Computed values

CsMo3Te3 (P63/m, hexagonal), face: (1 0 0), rich: Cs; r2SCAN+rVV10; surface energy γ of the energetically favored (100) termination at the cesium-rich limit: 0.27 J/m²